Simulation summary

| Formula | Space group | Case | Theory | Remark | Result |
|---|---|---|---|---|---|
| clean Ru(0001) | - | bis(ethylcyclopentadienyl)ruthenium adsorbed on a full inhibitor layer of pivalic acid (bound by tBuCOOH → C5H9O2* + ½ H2; 3.8 per nm²), 1.57 nm² cell | optB88-vdW//r2SCAN+rVV10 | not checked against measurements | molecular adsorption energy (negative if bound) -0.85 eV |
| a-HfO2 (6.7 OH/nm²) | - | reaction OH* + BuSH → SBu* + H2O (BuSH = butanethiol), 1.19 nm² cell, gas at 10 Pa | transition-state theory on HSE06-D3(BJ)//r2SCAN+rVV10 | r2SCAN+rVV10 missed its lab check on sticking probabilities; a lower path may exist; one patch of a glass that a learned potential made; the product can fall back, so it assumes a further step that takes 1 s; with estimated vibrations | log10 of the site-normalised net rate (s⁻¹) at 150 °C, parallel reactions not considered -5.8; log10 of the site-normalised net rate (s⁻¹) at 250 °C, parallel reactions not considered -3.9; log10 of the site-normalised net rate (s⁻¹) at 350 °C, parallel reactions not considered -2.9; log10 of the site-normalised net rate (s⁻¹) at 450 °C, parallel reactions not considered -2.1 |
| amorphous In-Ga-Zn oxide (In:Ga:Zn = 1:4:1) | - | O atom (bonded to 2 In and 1 Ga at 1.83 to 2.09 Å), defect-free, quenched sample 2 | LAK on r2SCAN geometries | such values missed their lab check; a learned potential made the glass | ¹⁷O QCC (C_Q) 4.79 MHz |
| single Al atom on free-standing ML h-BN with an B-rich 5-7 tilt grain boundary (B-B bonds, misorientation 21.8°) | - | where it lands from above, in a periodic sheet of 96 atoms | HSE06+rVV10 on r2SCAN+rVV10 geometries | the cell has a second, opposite boundary | HOMO energy relative to the vacuum level on the atom's side -4.18 eV; absolute LUMO level on the vacuum scale, atom side -2.70 eV |
| N on O's site in amorphous In-Ga-Zn oxide (In:Ga:Zn = 3:1:2) | - | at an O site originally bonded to Ga at 1.88 Å, Zn at 2.01 Å, In at 2.10 Å, In at 2.16 Å | hybrid DFT (HSE06) | a learned potential made the glass; not checked against measurements, and a related check on crystals missed; a single hole may be bound too weakly; one site in one model; may include the glass's own relaxation | effective correlation energy U_eff -1.40 eV |
| the reaction CCHCHCCC* → CCHCHC* + C2* on Al/Ir-terminated IrAl(110) | - | - | optB88-vdW//rev-vdW-DF2 | the same calculation in rev-vdW-DF2 missed its lab check | energy barrier for the surface reaction from the adsorbed initial state 1.81 eV |
| amorphous InGaZnO4 of low density (4.75 g/cm³) | - | O atom (bonded to 2 In and 1 Ga; 3.85 Å from the defect) at an O vacancy holding one H (charge +1; as H on metal; the missing O was bonded to 2 Ga and 1 Zn; nearest metals Zn at 2.0 Å, Ga at 2.5 Å, Ga at 3.3 Å, In at 3.6 Å and In at 3.7 Å) | DFT (r2SCAN) | such values missed their lab check; a learned potential made the glass; includes a lasting rearrangement of the glass | ¹⁷O QCC (C_Q) 4.57 MHz; η (EFG) 0.29 |
| transition structure for forming NbF4 and SiH3F from NbF5 and SiH3 by gas-phase abstraction | - | doublet path | ωB97X-D3(BJ) | - | bond-breaking Nb···F distance 1.96 angstrom; breaking-bond Nb-F MBO 0.69; forming Si–F bond length 2.42 angstrom; Mayer bond index for the forming Si-F bond 0.16 |
| alpha-quartz SiO2 | P3_221 | fluorine–carbon defect pair (F(i)–C(O)), charge 0, spin 1/2, about C1 symmetry, nucleus: O with 2 Si at 1.61 Å, 2.77 Å from the atom with the most spin | hybrid DFT (HSE06) | - | p-projected spin magnetization within the atom's PAW sphere 0.011 electrons |
| amorphous GeS2 | - | one Ar atom | r2SCAN on r2SCAN+rVV10 geometries | not checked against measurements; a learned potential made the glass | solution energy E_sol at the lowest-energy site (gas-phase reference, negative = bound, median over 5 simulation cells) 0.00 eV |
| wurtzite AlN with 8.33% Mg and 8.33% Si on the cation sublattice | - | stress-free, one quasi-random Al40Mg4Si4N48 cell, single domain | r2SCAN+rVV10 | not checked against measurements | elastic modulus C11 391 GPa; elastic modulus C12 136 GPa; elastic modulus C13 106 GPa; elastic modulus C33 363 GPa; elastic modulus C44 117 GPa |
| NH2/NH-terminated amorphous Si3N4 (4.3 NH2/nm², 4.3 NH/nm²) | - | reaction N-H* + Ru(EtCp)(NC4H4) → N-Ru(EtCp)* + pyrrole (Ru(EtCp)(NC4H4) = (ethylcyclopentadienyl)(pyrrolyl)ruthenium) at a full inhibitor layer of acetylacetone (enol) (bound by Hacac + NH2* → C5H7O2* + NH3; 3.4 per nm²), less one molecule per cell,, 1.16 nm² cell | ωB97M-V//r2SCAN+rVV10 | not checked against measurements; its edge-sharing tetrahedra may be unusually reactive; one patch of a glass that a learned potential made; the slab has a lower form | transition-state energy relative to the separated reactants 1.82 eV; activation energy E_a referenced to the adsorbed state 2.83 eV; ΔE_TS, inhibited minus uninhibited surface, each at its best site 1.33 eV; ΔE_rxn (separated reactants → adsorbed products) 1.28 eV; reaction energy including product desorption, relative to the separated reactants 2.09 eV |